Simulation summary

According to DFT (r2SCAN), a neutral O vacancy in orthorhombic Sc2Mo3O12 has a change of the net moment by a vacancy of 0.00 μB. At the r²SCAN+rVV10 level, a neutral I vacancy in Cs7K2Ag3As2I6 in R-3m shows a change of the net moment by a vacancy of 1 μB. According to r²SCAN+U, a neutral O vacancy in FeGa7(BAs4O16)(AsO4)5 in C2 has a change of the net moment by a vacancy of 0.00 μB. According to DFT (r2SCAN), a neutral O vacancy in O6 Te1 Zr2 in P21/c has a change of the net moment by a vacancy of 0.00 μB. According to DFT (r2SCAN), a neutral N vacancy in MoSi2N4 in P63/mmc has a change of the net moment by a vacancy of 1 μB. At the DFT (r2SCAN) level, a neutral H vacancy in LuV31C31H in C2/m shows a change of the net moment by a vacancy of 0.00 μB. At the DFT (r2SCAN) level, a neutral Mn vacancy in Mn1 Se3 V2 in P63/mcm shows a change of the net moment by a vacancy of 3.59 μB. At the hybrid DFT (HSE06) level, a neutral O vacancy in pyrochlore Y2Ge2O7 in Fd-3m shows a change of the net moment by a vacancy of 0.00 μB. At the DFT (r2SCAN) level, a neutral Si vacancy in C36 Ge1 Si35 in P3m1 shows a change of the net moment by a vacancy of 0.22 μB. At the DFT (r2SCAN) level, a neutral O vacancy in As1 Cu2 O4 in I41/amd shows a change of the net moment by a vacancy of 0.00 μB. At the DFT (r2SCAN) level, a neutral O vacancy in Ag4GaTa3O12 in R-3 shows a change of the net moment by a vacancy of -2.04 μB. According to DFT (r2SCAN), a neutral Ag vacancy in Ag2 Te4 Ti1 Tl2 in P42/mcm has a change of the net moment by a vacancy of 0.00 μB.